Calculated properties

BiMg₂GaO₆ (No. 146)
functional: r²SCAN
G-modulus: 86 GPa
E: 219 GPa

Pt₅Te₆ (No. 163)
functional: r²SCAN+D4
G-modulus: 14 GPa
E: 40 GPa

MgPtO₃ (No. 12)
functional: r²SCAN
G-modulus: 60 GPa
E: 152 GPa

TiV₂Pt₆ (No. 71)
functional: r²SCAN
G-modulus: 104 GPa
E: 273 GPa

LaScSe₃ (No. 62)
functional: r²SCAN
G-modulus: 32 GPa
E: 82 GPa

V₄Mo₃ (No. 148)
functional: r²SCAN
G-modulus: 61 GPa
E: 168 GPa

Zr₃BN (No. 63)
functional: r²SCAN
G-modulus: 93 GPa
E: 236 GPa

TlInF6 (R-3)
functional: r²SCAN
G-modulus: 17 GPa
E: 42 GPa